- adsorbate-free Y2O3(111) in the bixbyite structure, Cl atom (bonded to 3 Y of the surface) of reacted SiMe3Cl (split into C3H9Si (on O and Y) and Cl (on Y)), θ = 0.52 nm⁻²: r2SCAN+rVV10 (remark: other products may be lower) d_min(Cl_ads–Y_surf) 2.89 Å, d_max(Cl–Y) to the surface 3.00 Å, perpendicular height above the outermost heavy atom of the adsorbate-free substrate 0.9 Å